[PBEsol] PtNi3Si4 (Cmc21), +0.75% shear strain between [100] and [010]: density of states within about 0.4 eV of the Fermi energy = 0.285 states/eV per atom, strain energy = 0.243 meV per atom, shearing stress (τ) = 0.834 GPa